Computed values

| compound | space group | method | result |
|---|---|---|---|
| GeLa4Ru | C2/c | r2SCAN meta-GGA | intraband plasma frequency 2.08 eV; Fermi-surface rms average of vF 2.64 ×10⁵ m/s; product of electrical resistivity ρ and carrier mean free path λ 32.2 ×10⁻¹⁶ Ω m²; smallest principal plasma frequency 1.66 eV; largest principal value of ωp 2.48 eV; product of resistivity and electron mean free path along the most favourable axis 23.5 ×10⁻¹⁶ Ω m² |
| CuNi5Rh2 | I4/mmm | r2SCAN meta-GGA | average volume of nickel atoms by Bader partitioning 10.8 Å³; average volume of rhodium atoms by Bader partitioning 14.0 Å³; average volume of copper atoms by Bader partitioning 10.9 Å³ |